ScSbGe2Se5 (P3m1)
functional: PBE+rVV10L
reciprocal of the direction-averaged inverse hole effective mass: 0.939 m0

AlB3N4 (Pm)
functional: HSE06@PBE
computed largest energy gap near the Fermi level: 4.254 eV
computed occupied-unoccupied gap: 4.254 eV

(001) Co2GeSi surface (P2_1), 13.5-Å-thick slab
functional: r²SCAN
vacuum work function: 4.59 eV

Cu2Al5 (P-1), Sn substituting for Al (next to 8 Al and 4 Cu), 1 in 25
functional: WC
density of states within about 0.4 eV of the Fermi energy: 0.325 states/eV per atom

argutite (GeO2), (110) face, 12.5-Å-thick slab
functional: PBE
valence band maximum below the vacuum level: 7.86 eV

Cr2Si2TeS5, sheet
functional: LDA
remark: not the ground state
magnetic moment per atom: 0.60 μB per atom

(001) HfNbN2 surface (Pmmn), 5.3-Å-thick slab
functional: PBEsol
density of states within about 0.2 eV of the Fermi energy: 0.632 states/eV per atom

SnSi2CGe2 (P1), N atom occupying a C lattice site (N_C) (3-fold site), 1 in every 6 substituted
functional: PBEsol
density of states within about 0.4 eV of the Fermi energy: 0.175 states/eV per atom

(11-20) Co2NiSi6 surface (P-3m1), 3.8-Å-thick slab
functional: LDA
vacuum work function: 4.75 eV

Ru2CoNiAl4 (R-3m)
functional: PBEsol
remark: doubtful
density of states within about 0.4 eV of the Fermi energy: 0.245 states/eV per atom

Al3Ga5Te2Se2S4, sheet
functional: PBE0+D3(BJ)-ATM
remark: doubtful: it includes the strain energy of another functional's geometry
enthalpy of mixing from the two-dimensional end members Al4TeSeS2 and Ga4TeSeS2 of the same structure type: -1.851 meV/atom

AgAl (R-3m), (11-20) surface, 4.4 Å film
functional: PBEsol
remark: doubtful: it includes the strain energy of another functional's geometry
surface energy: 1.21 J m⁻²